1. mercuric selenide (Pnma), 2D form, 1-layer: HISS electron affinity (EA) 3.78 eV
2. Hf2ZrIn3 (Cmmm), (010) surface, 13.1 Å film: DFT-r2SCAN DOS within ~0.2 eV of EF 0.638 states/eV per atom
3. YSc₂O₄ (Cmcm), N_{O} (next to 2 Sc and 2 Y), 1 in every 24 substituted: DFT (LDA) DOS within ~0.4 eV of EF 0.181 states/eV per atom
4. SrCa₈Pd₆ (11-20) surface (R-3), 8.6-Å-thick slab: rev-vdW-DF2 electron work function 2.97 eV
5. manganese aluminum (P4/mmm), Ni_{Mn}, 25% Ni substitution: DFT (LDA) DOS within ~0.4 eV of EF 0.810 states/eV per atom, spin polarisation in the vicinity of the Fermi level -58.55 %, net spin magnetic moment per cell 4.471 Bohr magnetons, maximum site-projected spin moment 1.476 Bohr magnetons
6. MgHfNiZn (F-43m), Cd_{Mg}, 1 in every 8 substituted: DFT-r2SCAN DOS within ~0.4 eV of EF 0.486 states/eV per atom
7. ordered In₀.₃₇₅Ga₀.₆₂₅Se₀.₅S₀.₅ (P1), P_{S} (site 2 of 4), 1 in every 8 substituted: r²SCAN+D3(BJ) (remark: doubtful: the moment doesn't fit the electron count, so bands are partly filled on this k-mesh) net spin magnetic moment per cell 0.778 Bohr magnetons, maximum site-projected spin moment 0.175 Bohr magnetons
8. Ir₂Ni₈Zn (001) surface (C2/m), 10.9-Å-thick slab: DFT-r2SCAN net magnetic moment μ 0.67 μ_B/atom
9. TiTa₂Nb₃C₃ (R3), Nᵢ⁰, 36-atom cell, μi = μi(pure element): DFT (LDA) (remark: doubtful: it includes the strain energy of another functional's geometry) ΔEf -4.02 eV
10. ordered Hf₂.₅Zr₀.₅Co₂ (P4/mmm): PET-OMat-S (machine-learned potential) formation energy -0.31 eV atom⁻¹
11. ScMn₂Ga₄ (101) surface (I4/mmm), 11.9-Å-thick slab: DFT-r2SCAN mean NN distance 2.594 angstrom, slab thickness between the outermost nuclei 10.75 angstrom, minimum atomic pair distance r_min 2.466 angstrom
12. AuAg₈, slab model of the (110) surface, film thickness ~12 Å, {100}-oriented with respect to the parent cubic axes, Cd in place of the outermost Ag: DFT-HSE06 calculated energy band gap 0.00 eV
13. MgHfPtZn (F-43m), neutral N interstitial, 32-atom cell, from the pure elements: SG4 (remark: doubtful: it includes the strain energy of another functional's geometry) ΔEf -0.66 eV
14. KAg2 (P63/mmc), Rb substituting for K, 1 in 12: r²SCAN+D3(BJ)-ATM+SOC (remark: doubtful: it includes the strain energy of another functional's geometry) substitution energy E_sub 0.23 eV
15. Pt₂PdNi₃ (P3m1): DFT-PBEsol isotropic aggregate VS 2.571 km s⁻¹, θD from elastic constants 365.1 K
16. tetragonal zirconium dioxide, Ag_{Zr}, 6.25% Ag substitution: DFT-HSE06 calculated largest eigenvalue gap in the neighborhood of the Fermi level 3.416 eV, calculated energy gap between occupied and unoccupied states 1.496 eV, net spin magnetic moment per cell 1 Bohr magnetons, maximum site-projected spin moment 0.273 Bohr magnetons [experiment: undoped ZrO2 (tetragonal, P42/nmc): band gap 5.8 eV]